Calculated properties

a-InGaZnO (In:Ga:Zn = 5:1:6), O atom (neighbours In at 2.06 Å (which has 6 O), In at 2.08 Å (5 O), In at 2.14 Å (6 O); 3.62 Å from the defect) at an O vacancy (charge 0; the missing O was bonded to 4 Zn; nearest metals Zn at 1.5 Å, Zn at 1.6 Å, Zn at 1.7 Å, Zn at 2.9 Å and Zn at 3.2 Å), 1 eV line broadening, absolute energy scale set by the measured peak of ZnO by r²SCAN with half a core hole (remark: not checked against measurements; a learned potential made the glass) -> peak cross-section of the O K-edge absorption (1st of 2 peaks) 1.25 Mb, peak cross-section of the O K-edge absorption (2nd of 2 peaks) 0.90 Mb
amorphous In-Ga-Zn oxide (In:Ga:Zn = 1:1:2), O atom (neighbours Zn at 1.95 Å (which has 4 O), Zn at 2.00 Å (4 O), Zn at 2.04 Å (4 O), Zn at 2.07 Å (4 O)), defect-free, quenched sample 6, 1 eV broadening, energy scale calibrated to ZnO's measured peak by LAK with a full core hole on r²SCAN geometries (remark: not checked against measurements; a learned potential made the glass) -> peak cross-section of the O K-edge absorption (1st of 2 peaks) 1.02 Mb, peak cross-section of the O K-edge absorption (2nd of 2 peaks) 0.48 Mb
amorphous InGaZnO4 of low density (5.24 g/cm³), O atom (of a hydroxyl; neighbours In at 2.02 Å (which has 4 O), In at 2.12 Å (5 O); H at 0.996 Å; 1.0 Å from the defect) at interstitial H (charge +1; as a hydroxyl; nearest metals Zn at 2.4 Å, In at 2.5 Å, In at 2.7 Å, In at 2.7 Å and Zn at 3.6 Å), 1 eV broadening, energy scale calibrated to ZnO's measured peak by r²SCAN with a full core hole (remark: not checked against measurements; a learned potential made the glass) -> peak cross-section of the O K-edge absorption (1st of 2 peaks) 0.62 Mb, peak cross-section of the O K-edge absorption (2nd of 2 peaks) 1.41 Mb
a-InGaZnO (In:Ga:Zn = 4:2:3), mean spectrum of 8 random O atoms, pristine structure from quench run 6, 1 eV line broadening, absolute energy scale set by the measured peak of ZnO by LAK with a full core hole on r²SCAN geometries (remark: not checked against measurements; a learned potential made the glass) -> peak cross-section of the O K-edge absorption (the only peak) 0.93 Mb
a-InGaZnO (In:Ga:Zn = 1:3:6), O atom (neighbours Ga at 1.83 Å (which has 4 O), Zn at 1.85 Å (3 O), Zn at 2.01 Å (4 O); 2.59 Å from the defect) at an O vacancy (charge 0; the missing O was bonded to 2 Ga and 1 Zn; nearest metals Ga at 1.5 Å, Ga at 1.6 Å, Zn at 2.4 Å, Ga at 3.3 Å and Zn at 3.5 Å), 1 eV line broadening, absolute energy scale set by the measured peak of ZnO by r²SCAN with half a core hole (remark: not checked against measurements; a learned potential made the glass) -> peak cross-section of the O K-edge absorption (1st of 3 peaks) 1.05 Mb, peak cross-section of the O K-edge absorption (2nd of 3 peaks) 0.89 Mb, peak cross-section of the O K-edge absorption (3rd of 3 peaks) 0.61 Mb
a-InGaZnO (In:Ga:Zn = 1:4:1), O atom (neighbours Ga at 1.80 Å (which has 4 O), Ga at 1.81 Å (4 O), Ga at 2.03 Å (6 O)), pristine structure from quench run 6, 1 eV line broadening, absolute energy scale set by the measured peak of ZnO by r²SCAN with a full core hole (remark: not checked against measurements; a learned potential made the glass) -> peak cross-section of the O K-edge absorption (1st of 2 peaks) 1.35 Mb, peak cross-section of the O K-edge absorption (2nd of 2 peaks) 0.82 Mb
non-crystalline Ga-Zn oxide of metal composition Ga:Zn = 2:1, O atom (neighbours Ga at 1.83 Å (which has 4 O), Ga at 1.91 Å (4 O), Zn at 1.93 Å (4 O)), pristine structure from quench run 2, 1 eV line broadening, absolute energy scale set by the measured peak of ZnO by r²SCAN with a full core hole (remark: not checked against measurements; a learned potential made the glass) -> peak cross-section of the O K-edge absorption (1st of 3 peaks) 1.33 Mb, peak cross-section of the O K-edge absorption (2nd of 3 peaks) 0.69 Mb, peak cross-section of the O K-edge absorption (3rd of 3 peaks) 0.66 Mb
a-InGaZnO (In:Ga:Zn = 1:2:1), O atom (of a hydroxyl; neighbours Ga at 1.87 Å (which has 4 O), Ga at 1.89 Å (5 O); H at 1.016 Å; 1.02 Å from the defect) at interstitial H (charge +1; as a hydroxyl; nearest metals Ga at 2.3 Å, Ga at 2.6 Å, In at 2.7 Å, Ga at 2.8 Å and In at 3.0 Å), 1 eV line broadening, absolute energy scale set by the measured peak of ZnO by LAK with a full core hole on r²SCAN geometries (remark: not checked against measurements; a learned potential made the glass) -> peak cross-section of the O K-edge absorption (1st of 3 peaks) 1.39 Mb, peak cross-section of the O K-edge absorption (2nd of 3 peaks) 1.28 Mb, peak cross-section of the O K-edge absorption (3rd of 3 peaks) 0.38 Mb
a-InGaZnO (In:Ga:Zn = 3:1:1), O atom (neighbours Ga at 1.90 Å (which has 4 O), In at 2.15 Å (5 O), In at 2.32 Å (6 O), In at 2.32 Å (6 O); 2.04 Å from the defect) at an O vacancy (charge +2; the missing O was bonded to 2 In and 1 Ga; nearest metals Ga at 1.8 Å, In at 2.0 Å, In at 2.5 Å, In at 3.4 Å and Zn at 3.5 Å), 1 eV line broadening, absolute energy scale set by the measured peak of ZnO by LAK with a full core hole on r²SCAN geometries (remark: not checked against measurements; a learned potential made the glass; includes a lasting rearrangement of the glass) -> peak cross-section of the O K-edge absorption (1st of 3 peaks) 1.27 Mb, peak cross-section of the O K-edge absorption (2nd of 3 peaks) 0.73 Mb, peak cross-section of the O K-edge absorption (3rd of 3 peaks) 0.35 Mb
non-crystalline Ga-Zn oxide of metal composition Ga:Zn = 1:1, O atom (neighbours Ga at 1.81 Å (which has 4 O), Zn at 1.89 Å (4 O), Zn at 1.90 Å (4 O)), pristine structure from quench run 3, 1 eV line broadening, absolute energy scale set by the measured peak of ZnO by r²SCAN with a full core hole (remark: not checked against measurements; a learned potential made the glass) -> peak cross-section of the O K-edge absorption (1st of 2 peaks) 1.10 Mb, peak cross-section of the O K-edge absorption (2nd of 2 peaks) 0.67 Mb
a-InGaZnO (In:Ga:Zn = 3:2:1), O atom (neighbours In at 2.07 Å (which has 5 O), In at 2.16 Å (5 O), In at 2.17 Å (5 O), In at 2.30 Å (5 O)), pristine structure from quench run 6, 1 eV line broadening, absolute energy scale set by the measured peak of ZnO by r²SCAN with half a core hole (remark: not checked against measurements; a learned potential made the glass) -> peak cross-section of the O K-edge absorption (1st of 2 peaks) 1.17 Mb, peak cross-section of the O K-edge absorption (2nd of 2 peaks) 1.02 Mb
a-InGaZnO (In:Ga:Zn = 1:3:2), O atom (neighbours Ga at 1.92 Å (which has 4 O), Ga at 1.99 Å (4 O), Ga at 2.07 Å (5 O), Zn at 2.16 Å (4 O)), pristine structure from quench run 5, 1 eV line broadening, absolute energy scale set by the measured peak of ZnO by r²SCAN with a full core hole (remark: not checked against measurements; a learned potential made the glass) -> peak cross-section of the O K-edge absorption (1st of 3 peaks) 1.45 Mb, peak cross-section of the O K-edge absorption (2nd of 3 peaks) 1.12 Mb, peak cross-section of the O K-edge absorption (3rd of 3 peaks) 0.32 Mb
a-InGaZnO (In:Ga:Zn = 2:1:3), O atom (neighbours In at 2.13 Å (which has 5 O), In at 2.16 Å (5 O), In at 2.23 Å (6 O), In at 2.27 Å (6 O); 2.84 Å from the defect) at an O vacancy (charge 0; the missing O was bonded to 1 In, 1 Ga and 1 Zn; nearest metals Ga at 1.7 Å, Zn at 1.7 Å, In at 2.2 Å, In at 3.0 Å and Zn at 3.3 Å), 1 eV line broadening, absolute energy scale set by the measured peak of ZnO by LAK with a full core hole on r²SCAN geometries (remark: not checked against measurements; a learned potential made the glass) -> peak cross-section of the O K-edge absorption (1st of 2 peaks) 0.83 Mb, peak cross-section of the O K-edge absorption (2nd of 2 peaks) 0.96 Mb
non-crystalline In-Ga oxide of metal composition In:Ga = 1:2, O atom (neighbours Ga at 1.83 Å (which has 4 O), In at 2.10 Å (5 O), In at 2.26 Å (5 O)), pristine structure from quench run 4, 1 eV line broadening, absolute energy scale set by the measured peak of ZnO by r²SCAN with a full core hole (remark: not checked against measurements; a learned potential made the glass) -> peak cross-section of the O K-edge absorption (1st of 3 peaks) 1.56 Mb, peak cross-section of the O K-edge absorption (2nd of 3 peaks) 0.93 Mb, peak cross-section of the O K-edge absorption (3rd of 3 peaks) 0.43 Mb
non-crystalline In-Zn oxide of metal composition In:Zn = 1:5, O atom (neighbours Zn at 1.95 Å (which has 4 O), Zn at 2.04 Å (5 O), Zn at 2.05 Å (4 O), Zn at 2.11 Å (4 O); 1.92 Å from the defect) at an O vacancy (charge +2; the missing O was bonded to 4 Zn; nearest metals Zn at 1.9 Å, Zn at 2.0 Å, Zn at 2.1 Å, Zn at 2.5 Å and Zn at 2.9 Å), 1 eV line broadening, absolute energy scale set by the measured peak of ZnO by LAK with a full core hole on r²SCAN geometries (remark: not checked against measurements; a learned potential made the glass) -> peak cross-section of the O K-edge absorption (1st of 2 peaks) 1.19 Mb, peak cross-section of the O K-edge absorption (2nd of 2 peaks) 0.41 Mb
a-InGaZnO (In:Ga:Zn = 2:3:1), O atom (neighbours Ga at 1.98 Å (which has 5 O), Zn at 2.04 Å (4 O), In at 2.11 Å (5 O), Ga at 2.21 Å (5 O)), no defects, quench no. 7, restructured to lower energy, spectral broadening 1 eV, energy calibration based on the experimental peak position of ZnO by r²SCAN with a full core hole (remark: not checked against measurements; a learned potential made the glass) -> peak cross-section of the O K-edge absorption (1st of 3 peaks) 1.06 Mb, peak cross-section of the O K-edge absorption (2nd of 3 peaks) 0.88 Mb, peak cross-section of the O K-edge absorption (3rd of 3 peaks) 0.95 Mb
non-crystalline In-Zn oxide of metal composition In:Zn = 1:1, O atom (of a hydroxyl; neighbours Zn at 1.90 Å (which has 4 O), Zn at 2.03 Å (4 O), In at 2.35 Å (5 O); H at 1.002 Å; 1.0 Å from the defect) at interstitial H (charge +1; as a hydroxyl; nearest metals Zn at 2.5 Å, Zn at 2.5 Å, In at 2.7 Å, In at 3.0 Å and In at 3.0 Å), 1 eV line broadening, absolute energy scale set by the measured peak of ZnO by r²SCAN with half a core hole (remark: not checked against measurements; a learned potential made the glass) -> peak cross-section of the O K-edge absorption (1st of 3 peaks) 0.71 Mb, peak cross-section of the O K-edge absorption (2nd of 3 peaks) 1.21 Mb, peak cross-section of the O K-edge absorption (3rd of 3 peaks) 1.58 Mb
a-InGaZnO (In:Ga:Zn = 2:1:1), O atom (neighbours Ga at 1.85 Å (which has 5 O), Zn at 1.90 Å (4 O), In at 2.21 Å (6 O)), pristine structure from quench run 8, 1 eV line broadening, absolute energy scale set by the measured peak of ZnO by r²SCAN with half a core hole (remark: not checked against measurements; a learned potential made the glass) -> peak cross-section of the O K-edge absorption (the only peak) 1.18 Mb
non-crystalline Ga-Zn oxide of metal composition Ga:Zn = 1:2, O atom (neighbours Ga at 1.81 Å (which has 3 O), Ga at 1.85 Å (4 O), Zn at 1.92 Å (3 O); 2.54 Å from the defect) at an O vacancy (charge 0; the missing O was bonded to 3 Ga and 1 Zn; nearest metals Ga at 1.6 Å, Ga at 1.7 Å, Ga at 2.1 Å, Zn at 2.4 Å and Ga at 3.1 Å), 1 eV line broadening, absolute energy scale set by the measured peak of ZnO by r²SCAN with a full core hole (remark: not checked against measurements; a learned potential made the glass) -> peak cross-section of the O K-edge absorption (1st of 4 peaks) 1.04 Mb, peak cross-section of the O K-edge absorption (2nd of 4 peaks) 1.08 Mb, peak cross-section of the O K-edge absorption (3rd of 4 peaks) 0.46 Mb, peak cross-section of the O K-edge absorption (4th of 4 peaks) 0.46 Mb
non-crystalline In-Zn oxide of metal composition In:Zn = 5:1, O atom (of a hydroxyl; neighbours Zn at 2.01 Å (which has 4 O), In at 2.17 Å (5 O); H at 0.968 Å; 0.97 Å from the defect) at interstitial H (charge +1; as a hydroxyl; nearest metals Zn at 2.4 Å, In at 2.7 Å, In at 2.8 Å, In at 3.0 Å and In at 3.5 Å), 1 eV line broadening, absolute energy scale set by the measured peak of ZnO by r²SCAN with half a core hole (remark: not checked against measurements; a learned potential made the glass) -> peak cross-section of the O K-edge absorption (1st of 2 peaks) 1.34 Mb, peak cross-section of the O K-edge absorption (2nd of 2 peaks) 0.59 Mb
non-crystalline In-Zn oxide of metal composition In:Zn = 2:1, O atom (neighbours In at 2.07 Å (which has 5 O), In at 2.13 Å (5 O), In at 2.15 Å (6 O)), pristine structure from quench run 3, 1 eV line broadening, absolute energy scale set by the measured peak of ZnO by r²SCAN with half a core hole (remark: not checked against measurements; a learned potential made the glass) -> peak cross-section of the O K-edge absorption (1st of 3 peaks) 1.23 Mb, peak cross-section of the O K-edge absorption (2nd of 3 peaks) 1.02 Mb, peak cross-section of the O K-edge absorption (3rd of 3 peaks) 0.53 Mb
non-crystalline In-Ga oxide of metal composition In:Ga = 1:5, O atom (neighbours Ga at 1.88 Å (which has 4 O), Ga at 1.88 Å (4 O), Ga at 1.94 Å (4 O); 2.22 Å from the defect) at an O vacancy (charge +2; the missing O was bonded to 2 In and 2 Ga; nearest metals Ga at 1.7 Å, Ga at 2.2 Å, In at 2.5 Å, In at 2.9 Å and Ga at 3.1 Å), 1 eV line broadening, absolute energy scale set by the measured peak of ZnO by r²SCAN with a full core hole (remark: not checked against measurements; a learned potential made the glass; includes a lasting rearrangement of the glass) -> peak cross-section of the O K-edge absorption (1st of 2 peaks) 1.63 Mb, peak cross-section of the O K-edge absorption (2nd of 2 peaks) 0.41 Mb
non-crystalline In-Zn oxide of metal composition In:Zn = 1:2, O atom (neighbours Zn at 1.97 Å (which has 4 O), Zn at 1.98 Å (4 O), In at 2.10 Å (6 O), In at 2.27 Å (6 O)), pristine structure from quench run 5, 1 eV line broadening, absolute energy scale set by the measured peak of ZnO by r²SCAN with a full core hole (remark: not checked against measurements; a learned potential made the glass) -> peak cross-section of the O K-edge absorption (1st of 4 peaks) 0.99 Mb, peak cross-section of the O K-edge absorption (2nd of 4 peaks) 0.90 Mb, peak cross-section of the O K-edge absorption (3rd of 4 peaks) 0.90 Mb, peak cross-section of the O K-edge absorption (4th of 4 peaks) 0.39 Mb
a-InGaZnO (In:Ga:Zn = 4:1:1), mean spectrum of 8 random O atoms, pristine structure from quench run 7, 1 eV line broadening, absolute energy scale set by the measured peak of ZnO by r²SCAN with a full core hole (remark: not checked against measurements; a learned potential made the glass) -> peak cross-section of the O K-edge absorption (1st of 2 peaks) 0.91 Mb, peak cross-section of the O K-edge absorption (2nd of 2 peaks) 0.74 Mb
a-InGaZnO (In:Ga:Zn = 10:1:1), mean spectrum of 8 random O atoms, pristine structure from quench run 5, 1 eV line broadening, absolute energy scale set by the measured peak of ZnO by r²SCAN with a full core hole (remark: not checked against measurements; a learned potential made the glass) -> peak cross-section of the O K-edge absorption (1st of 2 peaks) 1.06 Mb, peak cross-section of the O K-edge absorption (2nd of 2 peaks) 0.70 Mb
a-InGaZnO (In:Ga:Zn = 5:1:3), O atom (of a hydroxyl; neighbours Zn at 2.02 Å (which has 4 O), Zn at 2.03 Å (4 O), Zn at 2.08 Å (4 O); H at 0.997 Å; 1.0 Å from the defect) at interstitial H (charge +1; as a hydroxyl; nearest metals Zn at 2.3 Å, Zn at 2.4 Å, Zn at 2.6 Å, In at 2.8 Å and Zn at 3.0 Å), 1 eV line broadening, absolute energy scale set by the measured peak of ZnO by LAK with a full core hole on r²SCAN geometries (remark: not checked against measurements; a learned potential made the glass) -> peak cross-section of the O K-edge absorption (1st of 2 peaks) 1.07 Mb, peak cross-section of the O K-edge absorption (2nd of 2 peaks) 1.62 Mb
amorphous In-Ga oxide (In:Ga = 2:1), O atom (neighbours Ga at 1.87 Å (which has 5 O), In at 2.17 Å (6 O), In at 2.28 Å (6 O), In at 2.41 Å (6 O)), defect-free, quenched sample 8, 1 eV broadening, energy scale calibrated to ZnO's measured peak by r²SCAN with a full core hole (remark: not checked against measurements; a learned potential made the glass) -> peak cross-section of the O K-edge absorption (1st of 2 peaks) 1.61 Mb, peak cross-section of the O K-edge absorption (2nd of 2 peaks) 0.70 Mb
amorphous In-Ga-Zn oxide (In:Ga:Zn = 2:1:2), O atom (neighbours Ga at 1.89 Å (which has 4 O), In at 2.20 Å (5 O), In at 2.23 Å (6 O), In at 2.35 Å (5 O)), defect-free, quenched sample 5, 1 eV broadening, energy scale calibrated to ZnO's measured peak by r²SCAN with a full core hole (remark: not checked against measurements; a learned potential made the glass) -> peak cross-section of the O K-edge absorption (1st of 3 peaks) 1.05 Mb, peak cross-section of the O K-edge absorption (2nd of 3 peaks) 0.59 Mb, peak cross-section of the O K-edge absorption (3rd of 3 peaks) 0.52 Mb
a-InGaZnO (In:Ga:Zn = 2:2:1), O atom (neighbours Ga at 1.86 Å (which has 4 O), Zn at 1.95 Å (4 O), Zn at 1.97 Å (4 O)), pristine structure from quench run 5, 1 eV line broadening, absolute energy scale set by the measured peak of ZnO by LAK with a full core hole on r²SCAN geometries (remark: not checked against measurements; a learned potential made the glass) -> peak cross-section of the O K-edge absorption (1st of 2 peaks) 0.97 Mb, peak cross-section of the O K-edge absorption (2nd of 2 peaks) 0.85 Mb
non-crystalline Ga-Zn oxide of metal composition Ga:Zn = 5:1, O atom (neighbours Ga at 1.81 Å (which has 4 O), Ga at 1.83 Å (4 O), Zn at 2.27 Å (5 O)), pristine structure from quench run 7, 1 eV line broadening, absolute energy scale set by the measured peak of ZnO by r²SCAN with half a core hole (remark: not checked against measurements; a learned potential made the glass) -> peak cross-section of the O K-edge absorption (1st of 2 peaks) 1.16 Mb, peak cross-section of the O K-edge absorption (2nd of 2 peaks) 1.14 Mb
non-crystalline In-Ga oxide of metal composition In:Ga = 1:1, O atom (neighbours Ga at 1.89 Å (which has 5 O), Ga at 1.89 Å (5 O), In at 2.17 Å (6 O)), pristine structure from quench run 8, 1 eV line broadening, absolute energy scale set by the measured peak of ZnO by r²SCAN with a full core hole (remark: not checked against measurements; a learned potential made the glass) -> peak cross-section of the O K-edge absorption (1st of 3 peaks) 1.16 Mb, peak cross-section of the O K-edge absorption (2nd of 3 peaks) 0.67 Mb, peak cross-section of the O K-edge absorption (3rd of 3 peaks) 0.87 Mb